DFT results

| formula | space group | system | method | remark | result |
|---|---|---|---|---|---|
| Ta<sub>2</sub>CoSi<sub>2</sub> (tantalum cobalt silicide) | C2/m | (100) slab, 4.2 Å thick | PBEsol | - | density of states within about 0.2 eV of the Fermi level 0.829 states/eV per atom |
| ZrTiF6 | R-3m | Sc substituting for Zr, 1 in 4 | PBEsol | - | lattice constant a 5.710 Å; lattice constant c 13.97 Å; mean distance from the doped site to its 6 nearest neighbours 2.019 Å; change in volume per atom -1.775 % |
| MgCrGaS4 | Imma | Br substituting for S (next to 1 Cr, 2 Ga and 1 Mg), 1 in 16 | r²SCAN | doubtful: the moment doesn't fit the electron count, so bands are partly filled on this k-mesh | calculated widest gap near the Fermi level 1.278 eV; calculated gap between filled and empty levels 0.000 eV |
| RbAgGaF6 | C2 | - | SevenNet-0 (machine-learned potential) | doubtful | bulk modulus 26 GPa |